DFT results

DFT-PBEsol run on KNa3In2Al2 [P-4m2, No. 115], -0.5% uniaxial strain parallel to [110] finished: cell parameter a = 5.126 angstrom, cell parameter along the c axis = 7.297 angstrom, ρ = 3.392 g cm⁻³, mean NN distance = 3.125 angstrom, smallest first-neighbour distance of aluminum = 3.104 angstrom, longest center-to-vertex distance in the Al coordination polyhedron = 3.779 angstrom